Simulation summary

Formula & Case & Method & Remark & log10 of the site-normalised net rate (s⁻¹) at 150 °C, parallel reactions not considered & log10 of the site-normalised net rate (s⁻¹) at 250 °C, parallel reactions not considered & log10 of the site-normalised net rate (s⁻¹) at 350 °C, parallel reactions not considered & log10 of the site-normalised net rate (s⁻¹) at 450 °C, parallel reactions not considered \\
\hline
amorphous SiO$_{2}$ with 4.1 OH/nm² & reaction O-H* + RuO4 → O-RuO3(OH)*, 1.45 nm² periodic slab, gas held at 10 Pa & transition-state theory on HSE06-D3(BJ)//r2SCAN+rVV10 & r2SCAN+rVV10 missed its lab check on sticking probabilities; its electronic state is in doubt; one patch of a glass that a learned potential made; the product can fall back, so it assumes a further step that takes 1 s; the slab has a lower form & -20.7 & -19.1 & -17.9 & -17.1 \\